Within r2SCAN+rVV10, Ga substituting for Mn in YCuMnTe3 [Cmcm] (1 in 6) is found to have a density of states N(E) averaged over approximately E_F ± 0.4 eV of 0.211 states/eV per atom, a spin polarization near the Fermi level of 54.23 %, a net spin magnetization integrated over the cell of 24.11 μ_B and a highest spin moment of any atom of 4.378 μ_B.

Within HSEsol, arsenic incorporated on the aluminum sublattice in AlCo2Si2 [P-3m1] (site fraction 1/6) is found to have a density of states N(E) averaged over approximately E_F ± 0.4 eV of 0.176 states/eV per atom.

Within DFT (LDA), Ge substituting for Al (8-fold site) in MnIr2Al3 [P4/mmm] (1 in 12) is found to have a density of states N(E) averaged over approximately E_F ± 0.4 eV of 0.363 states/eV per atom, a spin polarization near the Fermi level of -18.57 %, a net spin magnetization integrated over the cell of 9.033 μ_B and a highest spin moment of any atom of 2.220 μ_B.

A neutral selenium-site vacancy (next to 1 Sn and 2 Ta) in S4Se2Sn2Ta [P1] (36 atoms per supercell) was studied in DFT-r2SCAN, where its density of states N(E) averaged over approximately E_F ± 0.4 eV equals 0.242 states/eV per atom.

Within DFT (LDA), Pd substituting for Mo in α-MoB2 [P6/mmm] (12.5% Pd) is found to have a density of states N(E) averaged over approximately E_F ± 0.4 eV of 0.423 states/eV per atom.

Within DFT (LDA), Ta substituting for Rh in CsCl-type RhIn [Pm-3m] (1 in 16) is found to have a density of states N(E) averaged over approximately E_F ± 0.4 eV of 0.545 states/eV per atom.

A neutral nickel-site vacancy in CoNi2Zn [I4/mmm] (32 atoms per supercell) was studied in DFT-PBEsol, where its density of states N(E) averaged over approximately E_F ± 0.4 eV equals 1.138 states/eV per atom, its spin polarization near the Fermi level equals -59.07 %, its net spin magnetization integrated over the cell equals 18.28 μ_B and its highest spin moment of any atom equals 1.575 μ_B.

A neutral tantalum-on-titanium antisite defect in C3Ta2Ti [P-3m1] (48 atoms per supercell) was studied in r2SCAN+SOC, where its density of states N(E) averaged over approximately E_F ± 0.4 eV equals 0.303 states/eV per atom.

Within HISS, Ag2Au2Sn [Cm] is found to have a density of states N(E) averaged over approximately E_F ± 0.4 eV of 0.218 states/eV per atom and a mixing energy relative to Ag4Sn and Au4Sn in the I4/m structure of -39.38 meV per atom.

Mn substituting for V in V2W [Fd-3m] (1 in 16) was studied in DFT-PBEsol, where its density of states N(E) averaged over approximately E_F ± 0.4 eV equals 0.823 states/eV per atom.

Within DFT (LDA), Fe2NbP2Zr [Pmn21] is found to have a density of states N(E) averaged over approximately E_F ± 0.4 eV of 0.642 states/eV per atom and a mixing energy relative to ZrFeP and NbFeP in the Pnma structure of 3.101 meV per atom.

N substituting for O in Zr3NbO [R-3m] (1 in 7) was studied in DFT-PBEsol, where its density of states N(E) averaged over approximately E_F ± 0.4 eV equals 0.824 states/eV per atom.

A neutral palladium-on-tin antisite defect in GePd5Sn [P4/mmm] (28 atoms per supercell) was studied in DFT-r2SCAN, where its density of states N(E) averaged over approximately E_F ± 0.4 eV equals 0.365 states/eV per atom.

Tantalum incorporated on the titanium sublattice (5-fold site) in P3Ti5 [P63/mcm] (site fraction 1/20) was studied in vdW-DF-cx, where its density of states N(E) averaged over approximately E_F ± 0.4 eV equals 0.838 states/eV per atom.

Within r2SCAN+SOC, a neutral Rh-on-Mg antisite in Mg2RhGa [P63/mmc] (32-atom cell) is found to have a density of states N(E) averaged over approximately E_F ± 0.4 eV of 0.439 states/eV per atom.

Within SG4, antimony incorporated on the tin sublattice (site 1 of 4) in Au3CuSn4 [P-3m1] (site fraction 1/24) is found to have a density of states N(E) averaged over approximately E_F ± 0.4 eV of 0.365 states/eV per atom.

Within r2SCAN+SOC, zinc incorporated on the gold sublattice in AuBaMg2Si [I4mm] (site fraction 1/5) is found to have a density of states N(E) averaged over approximately E_F ± 0.4 eV of 0.391 states/eV per atom.

A neutral silver-site vacancy in AgPt5 [P4/mmm] (24 atoms per supercell) was studied in r2SCAN+SOC, where its density of states N(E) averaged over approximately E_F ± 0.4 eV equals 1.187 states/eV per atom.

Aluminum incorporated on the zinc sublattice in Au2Mg4Zn [R-3m] (site fraction 1/7) was studied in DFT-r2SCAN, where its density of states N(E) averaged over approximately E_F ± 0.4 eV equals 0.273 states/eV per atom.

A neutral platinum interstitial in sudovikovite (PtSe2) (27 atoms per supercell) was studied in rVV10, where its density of states N(E) averaged over approximately E_F ± 0.4 eV equals 0.394 states/eV per atom.

Within r2SCAN+SOC, indium incorporated on the silver sublattice (4-fold site) in Ag3Ba2GaSn4 [P-4m2] (site fraction 1/12) is found to have a density of states N(E) averaged over approximately E_F ± 0.4 eV of 0.358 states/eV per atom.

Iron incorporated on the copper sublattice (site 2 of 2) in Ag2Al9Cu2Ni2 [P3m1] (site fraction 1/6) was studied in DFT-PBEsol, where its density of states N(E) averaged over approximately E_F ± 0.4 eV equals 0.232 states/eV per atom.

Within DFT-HSE06, GaMg6Zn [Amm2] is found to have a density of states N(E) averaged over approximately E_F ± 0.4 eV of 0.302 states/eV per atom.

A neutral Cu-on-Hf antisite in Hf3PtCu2Zn3 [P31m] (27-atom cell) was studied in DFT-PBEsol, where its density of states N(E) averaged over approximately E_F ± 0.4 eV equals 0.644 states/eV per atom.

Within DFT-PBEsol, Ti3Sn [Pm-3m] is found to have a density of states N(E) averaged over approximately E_F ± 0.4 eV of 1.469 states/eV per atom.

Within OFR2, zinc incorporated on the gallium sublattice (next to 1 Fe and 10 Ga) in FeGa12Mn [Amm2] (site fraction 1/24) (remark: doubtful: the cells may differ in a second way, such as a distortion that only some of them made, so their differences needn't come from the stated change) is found to have a density of states N(E) averaged over approximately E_F ± 0.4 eV of 0.335 states/eV per atom.

Ag2In2GaSn3 [C222] was studied in DFT-HSE06 (remark: doubtful: it relaxed to a cell whose proportions differ from the given one's by over 8%), where its density of states N(E) averaged over approximately E_F ± 0.4 eV equals 0.344 states/eV per atom and its mixing energy relative to Ag2In3Sn3 and Ag2Ga3Sn3 in the C222 structure equals 4.112 meV per atom.

Within DFT-PBEsol, cadmium incorporated on the aluminum sublattice in Al4CuNi3 [Im-3m] (site fraction 1/16) is found to have a density of states N(E) averaged over approximately E_F ± 0.4 eV of 0.368 states/eV per atom.

Within DFT-PBEsol, germanium incorporated on the phosphorus sublattice (site 5 of 6) in AsNb3P3Ta [Cm] (site fraction 1/12) (remark: doubtful: it relaxed to a cell whose proportions differ from the given one's by over 8%) is found to have a density of states N(E) averaged over approximately E_F ± 0.4 eV of 0.339 states/eV per atom.

Within r2SCAN+SOC, a neutral indium-site vacancy in Au3Cu2In3Pd [P-62m] (27 atoms per supercell) is found to have a density of states N(E) averaged over approximately E_F ± 0.4 eV of 0.308 states/eV per atom.

Within DFT-HSE06, zinc incorporated on the platinum sublattice in AlLaPt [Pnma] (site fraction 1/8) is found to have a density of states N(E) averaged over approximately E_F ± 0.4 eV of 0.471 states/eV per atom.

ScNiPt3Au [R3m] was studied in DFT-HSE06, where its density of states N(E) averaged over approximately E_F ± 0.4 eV equals 0.427 states/eV per atom.